[r²SCAN] TaFeCoGa (100) (space group F-43m), a half-occupied layer of FeCo termination above TaGa: work function = 4.21 eV
[r²SCAN] CaFe2Si2 (space group I4/mmm), (101) surface, ending in Fe over Si: work function = 4.28 eV
[r²SCAN] Sc6InS4 (001) (space group Cmcm), S termination above Sc: work function = 4.50 eV
[r²SCAN] CaAuSn (001) (space group Imm2), Ca termination above 2 Au: work function = 2.43 eV